Calculated properties

When the (100) surface of ordered InTe₀.₅S₂.₅ (Pnma, No. 62) is calculated with r²SCAN+rVV10, the surface energy γ is 0.29 J/m2.
We ran r²SCAN+rVV10 on Ge₅N₂Sr₆ (Pmmn, No. 59) and found that its signed spin polarisation of the current (majority +, minority −) is 0.00 %, its rms Fermi velocity is 5.50 10⁵ m/s, its lowest Drude plasma frequency in any crystal direction is 0.33 eV, its product of bulk resistivity and electron mean free path is 76.2 10⁻¹⁶ Ω m², its resistivity–mean free path product along the most favorable axis is 27.0 10⁻¹⁶ Ω m² and its maximum plasma frequency is 3.18 eV.
When Mg₂NbO₆Sc (R3, No. 146) is calculated with r²SCAN, the ε_elec from r2SCAN is 4.20.
When La₃Sb₄Te₄Y (Cm, No. 8) is calculated with r²SCAN+rVV10, the Sb EFG V_zz is -46.02 10²¹ V/m², the Sb quadrupolar asymmetry parameter η_Q is 0.03 and the highest nuclear quadrupole resonance frequency of ¹²¹Sb is 181.2 MHz.
When C₂CuN₃ (Cmcm, No. 63) is calculated with r²SCAN+rVV10, the E_form is 0.32 eV per atom.
When the (001) surface of BiO₆PbYZr (P4bm, No. 100) is calculated with r²SCAN+rVV10 (remark: may be polar), the surface energy γ is 0.42 J/m2.
When Y3Bi2Te (Immm) is calculated with the Boltzmann equation for a metal (on r²SCAN's electron-phonon coupling, with PBEsol's spin-orbit correction), the electron λ_mfp (300 K, r2SCAN, any SOC correction applied) is 10.0 nm, the ρ_ph(300 K) is 25.74 μΩ-cm, the 300 K resistivity of 8-nm-wide square nanowires from r2SCAN, corrected for spin-orbit interaction where applicable is 40.5 μΩ-cm, the τ_Drude (300 K, r2SCAN, SOC-corrected where applicable) is 14.0 fs, the maximum-to-minimum directional resistivity ratio from r2SCAN with any spin-orbit coupling correction is 1.12 and the lowest principal value of ρ_e-ph at room temperature from r2SCAN with any correction for spin-orbit interaction is 24.61 μΩ-cm.
When Al₂B₂GeO₁₂Sr₂Ti (P-3, No. 147) is calculated with r²SCAN, the calculated electronic band gap is 3.07 eV.